At the DFT (PBEsol) level, neutral Ge on the Sn site in Sn3Ge3N8 (R-3m, No. 166) (28-atom cell) shows a mean radial shift ⟨Δr⟩ of the defect's first neighbours (negative if inward) of -0.095 Å and a largest host-atom relaxation distance of 0.098 Å.

At the DFT (PBE) level, neutral Nb on the Ta site in TaNbO5 (Pmm2, No. 25) (28-atom cell) shows a mean radial shift ⟨Δr⟩ of the defect's first neighbours (negative if inward) of -0.001 Å and a largest host-atom relaxation distance of 0.035 Å.

According to DFT (PBEsol), neutral Co on the Ge site in YCo2Ge2 (I4/mmm, No. 139) (25-atom cell) has a mean radial shift ⟨Δr⟩ of the defect's first neighbours (negative if inward) of -0.090 Å and a largest host-atom relaxation distance of 0.096 Å.

At the DFT (PBE) level, a neutral C vacancy defect (4-fold site) in Al6C3N2 (R-3m, No. 166) (33-atom cell) shows a mean radial shift ⟨Δr⟩ of the defect's first neighbours (negative if inward) of -0.060 Å and a largest host-atom relaxation distance of 0.236 Å.

According to DFT (PBEsol), a neutral As vacancy (site 1 of 5) in In4GaAs5 (R3m) (30-atom cell) has a mean radial shift ⟨Δr⟩ of the defect's first neighbours (negative if inward) of -0.346 Å and a largest host-atom relaxation distance of 0.367 Å.

At the PBE+D3(BJ) level, a neutral Hf vacancy in HfNCl (R-3m) (under +1.6% of biaxial strain in the (0001) plane (on the ordered crystal's own axes), 24-atom cell) shows a mean radial shift ⟨Δr⟩ of the defect's first neighbours (negative if inward) of 0.148 Å and a largest host-atom relaxation distance of 0.178 Å.

According to DFT (PBE), neutral Si on the C site in Si7C (P-43m, No. 215) (32-atom cell) has a mean radial shift ⟨Δr⟩ of the defect's first neighbours (negative if inward) of 0.357 Å and a largest host-atom relaxation distance of 0.357 Å.

According to DFT (PBEsol), neutral Cd on the Li site (next to 8 Li) in Li3Cd (Fm-3m, No. 225) (32-atom cell) has a mean radial shift ⟨Δr⟩ of the defect's first neighbours (negative if inward) of -0.017 Å and a largest host-atom relaxation distance of 0.017 Å.

At the DFT (PBEsol) level, a neutral Te vacancy defect in CuBiOTe (P4/nmm, No. 129) (32-atom cell) shows a mean radial shift ⟨Δr⟩ of the defect's first neighbours (negative if inward) of -0.320 Å and a largest host-atom relaxation distance of 0.321 Å.

At the DFT (PBEsol) level, a neutral Ni-on-Al antisite in NiAl2O4 (Fddd) (28-atom cell) (remark: doubtful) shows a mean radial shift ⟨Δr⟩ of the defect's first neighbours (negative if inward) of 0.051 Å and a largest host-atom relaxation distance of 0.055 Å.

At the DFT (PBEsol) level, a neutral Cd vacancy (next to 1 S and 3 Se) in Cd4S2SeTe (R3m) (32-atom cell) shows a mean radial shift ⟨Δr⟩ of the defect's first neighbours (negative if inward) of -0.201 Å and a largest host-atom relaxation distance of 0.213 Å.

According to DFT (PBEsol), a neutral Zr vacancy in Li2ZrTeO6 (R3) (40-atom cell) has a mean radial shift ⟨Δr⟩ of the defect's first neighbours (negative if inward) of 0.140 Å and a largest host-atom relaxation distance of 0.965 Å.

At the DFT (PBEsol) level, a neutral Sn-on-Pb antisite (12-fold site) in Pb2SnTiO6 (P4mm) (30-atom cell) shows a mean radial shift ⟨Δr⟩ of the defect's first neighbours (negative if inward) of -0.009 Å and a largest host-atom relaxation distance of 0.057 Å.

At the r2SCAN meta-GGA level, a neutral Ti vacancy defect in TiMoSi4 (P2/c, No. 13) (24-atom cell) shows a mean radial shift ⟨Δr⟩ of the defect's first neighbours (negative if inward) of -0.055 Å and a largest host-atom relaxation distance of 0.190 Å.

According to r2SCAN meta-GGA, a neutral N vacancy defect in Th3P4-type Hf3N4 (28-atom cell) has a mean radial shift ⟨Δr⟩ of the defect's first neighbours (negative if inward) of 0.004 Å and a largest host-atom relaxation distance of 0.107 Å.

According to DFT (PBE), a neutral O vacancy defect in rutile TiO2 (P42/mnm, No. 136) (48-atom cell) has a mean radial shift ⟨Δr⟩ of the defect's first neighbours (negative if inward) of 0.315 Å and a largest host-atom relaxation distance of 0.345 Å.

According to DFT (PBEsol), a neutral Si vacancy defect in ZrSiS (Cmme, No. 67) (under +1.6% of biaxial strain in the (110) plane, 24-atom cell) has a mean radial shift ⟨Δr⟩ of the defect's first neighbours (negative if inward) of -0.006 Å and a largest host-atom relaxation distance of 0.073 Å.

At the DFT (PBE) level, a neutral O vacancy defect (site 8 of 8) in MgZnO2 (P3m1, No. 156) (48-atom cell) shows a mean radial shift ⟨Δr⟩ of the defect's first neighbours (negative if inward) of -0.217 Å and a largest host-atom relaxation distance of 0.296 Å.

At the DFT (PBE) level, a neutral Ni vacancy defect (site 2 of 3) in Co2PtNi3Si6 (Pm, No. 6) (24-atom cell) shows a mean radial shift ⟨Δr⟩ of the defect's first neighbours (negative if inward) of -0.035 Å and a largest host-atom relaxation distance of 0.056 Å.

At the DFT (PBE) level, a neutral Sr vacancy in Sr4Bi3 (I-43d) (28-atom cell) shows a mean radial shift ⟨Δr⟩ of the defect's first neighbours (negative if inward) of -0.080 Å and a largest host-atom relaxation distance of 0.495 Å.

According to r2SCAN meta-GGA, a neutral Sc vacancy defect (site 1 of 2) in Sc2Au2SnGe (P-4m2, No. 115) (24-atom cell) has a mean radial shift ⟨Δr⟩ of the defect's first neighbours (negative if inward) of -0.001 Å and a largest host-atom relaxation distance of 0.106 Å.

At the PBE+D3(BJ) level, a neutral S vacancy defect (next to 2 Mo and 1 W) in NbW2MoS8 (Pmm2, No. 25) (24-atom cell) shows a mean radial shift ⟨Δr⟩ of the defect's first neighbours (negative if inward) of -0.021 Å and a largest host-atom relaxation distance of 0.041 Å.

According to r2SCAN meta-GGA, neutral Zr on the W site in MgCu2-type ZrW2 (24-atom cell) has a mean radial shift ⟨Δr⟩ of the defect's first neighbours (negative if inward) of 0.051 Å and a largest host-atom relaxation distance of 0.057 Å.

At the DFT-LDA level, a neutral O vacancy (next to 1 Re and 1 W) in WReO6 (P4/mmm) (32-atom cell) shows a mean radial shift ⟨Δr⟩ of the defect's first neighbours (negative if inward) of 0.087 Å and a largest host-atom relaxation distance of 0.247 Å.

At the DFT (PBEsol) level, neutral Zr on the Al site (next to 8 Al, 3 W and 1 Zr) in ZrWAl6 (C2/m, No. 12) (under +1% of biaxial strain in the (001) plane ({101} on the underlying tetragonal axes), 24-atom cell) shows a mean radial shift ⟨Δr⟩ of the defect's first neighbours (negative if inward) of 0.041 Å and a largest host-atom relaxation distance of 0.196 Å.

According to DFT (PBEsol), a neutral Al vacancy defect (site 3 of 5) in NiCuAl5 (R3m, No. 160) (28-atom cell) has a mean radial shift ⟨Δr⟩ of the defect's first neighbours (negative if inward) of -0.021 Å and a largest host-atom relaxation distance of 0.053 Å.

At the DFT (PBEsol) level, neutral Ag on the In site in Ag3In (Cmmm, No. 65) (under +0.5% of biaxial strain in the (110) plane, 32-atom cell) shows a mean radial shift ⟨Δr⟩ of the defect's first neighbours (negative if inward) of -0.021 Å and a largest host-atom relaxation distance of 0.034 Å.

According to DFT (PBEsol), a neutral Mn vacancy defect in MnSe2 (Pa-3, No. 205) (24-atom cell) (remark: not the ground state) has a mean radial shift ⟨Δr⟩ of the defect's first neighbours (negative if inward) of 0.066 Å and a largest host-atom relaxation distance of 0.070 Å.

At the r2SCAN+D3(BJ) level, a neutral S vacancy defect in MoSSe (Pnma, No. 62) (24-atom cell) shows a mean radial shift ⟨Δr⟩ of the defect's first neighbours (negative if inward) of -0.024 Å and a largest host-atom relaxation distance of 0.053 Å.

According to r2SCAN meta-GGA, a neutral Ca vacancy in CaN2 (I4/mmm) (24-atom cell) has a mean radial shift ⟨Δr⟩ of the defect's first neighbours (negative if inward) of 0.038 Å and a largest host-atom relaxation distance of 0.051 Å.

According to DFT (PBEsol), a neutral Sb-on-Au antisite (next to 5 In and 3 Sb) in Au2In3Sb (R3m) (under +2% of biaxial strain in the (0001) plane (on the ordered crystal's own axes), 24-atom cell) has a mean radial shift ⟨Δr⟩ of the defect's first neighbours (negative if inward) of 0.150 Å and a largest host-atom relaxation distance of 0.181 Å.

At the DFT (PBEsol) level, neutral Cd on the Zn site in CdZnSn2O6 (R3, No. 146) (40-atom cell) shows a mean radial shift ⟨Δr⟩ of the defect's first neighbours (negative if inward) of 0.103 Å and a largest host-atom relaxation distance of 0.156 Å.